Computed values

RPBE//rev-vdW-DF2 gives CH3CH(CH3)NCHCH3* → CH3CH(CH3)NCCH3* + H* on Co/Si-terminated CoSi2(110) (remark: not checked against measurements) a reaction energy (each species adsorbed separately) of 0.04 eV.